DFT results

Within RPBE, the (0001) facet of hexagonal vanadium disilicide (thickness t = 8.5 Å) (remark: doubtful: it includes the strain energy of another functional's geometry) is found to have a specific surface energy of 1.97 J/m2.
The (0001) facet of ilmenite-type zinc metastannate (space group R-3, rhombohedral) (thickness t = 4.8 Å) was studied in DFT-LDA (remark: doubtful: it includes the strain energy of another functional's geometry), where its specific surface energy equals 0.51 J/m2.
Within r2SCAN meta-GGA, the (010) facet of ordered NiGe₀.₅Si₀.₅ (space group Pmc2₁, orthorhombic) (thickness t = 16.9 Å) (remark: doubtful: it includes the strain energy of another functional's geometry) is found to have a specific surface energy of 2.15 J/m2.
Within PET-OMat-S+D3(BJ) (machine-learned potential), the (001) facet of c-sodium thiophosphate (thickness t = 6.9 Å) is found to have a specific surface energy of 0.47 J/m2.
The (11-20) facet of AuCu₃OS (space group R3m, rhombohedral) (thickness t = 9.8 Å) was studied in optB88-vdW (remark: doubtful: it includes the strain energy of another functional's geometry), where its specific surface energy equals 0.63 J/m2.
The (0001) facet of t-tellurium (thickness t = 21.9 Å) was studied in PBEsol+D3(BJ) (remark: doubtful), where its specific surface energy equals 0.82 J/m2.
Within DFT (PBE), the (110) facet of YScInN₃ (space group I4mm, tetragonal) (thickness t = 7.0 Å) (remark: doubtful: it includes the strain energy of another functional's geometry) is found to have a specific surface energy of 0.81 J/m2.
Within DFT (PBEsol), the (11-20) facet of alpha-titanium (space group P6₃/mmc, hexagonal) (thickness t = 8.8 Å) (remark: doubtful: it includes the strain energy of another functional's geometry) is found to have a specific surface energy of 2.24 J/m2. Experimentally, Ti (P63/mmc) has a mean surface energy of 1.7 J/m².